Computed values

formula; symmetry; functional; result
calcium nickel selenide (Ca4NiSe6); R-3c, rhombohedral; r2SCAN meta-GGA; "c33 69.64 GPa; c44 11.36 GPa; polycrystalline longitudinal sound velocity 3.545 km s⁻¹"
cesium cadmium titanium oxide (Cs2CdTiO4); I-4, tetragonal; HSE06 hybrid DFT; "c33 43.36 GPa; c44 13.82 GPa; polycrystalline Poisson's ratio ν (Hill average) 0.374; polycrystalline longitudinal sound velocity 3.577 km s⁻¹; speed of sound (shear waves, polycrystal) 1.604 km s⁻¹; Debye temperature from elastic constants 196.6 K"
C2Ge2Ta3Ti; P3m1, trigonal; r2SCAN meta-GGA; "c33 316.0 GPa; c44 168.4 GPa; polycrystalline Poisson's ratio ν (Hill average) 0.300; polycrystalline longitudinal sound velocity 5.408 km s⁻¹; speed of sound (shear waves, polycrystal) 2.888 km s⁻¹; Debye temperature from elastic constants 399.2 K"
Hf-Mo-Ir compound Hf4MoIr3; I4/mmm, tetragonal; DFT (PBEsol); "c33 367.6 GPa; c44 84.66 GPa; polycrystalline Poisson's ratio ν (Hill average) 0.316; polycrystalline longitudinal sound velocity 4.476 km s⁻¹; speed of sound (shear waves, polycrystal) 2.321 km s⁻¹; Debye temperature from elastic constants 300.3 K"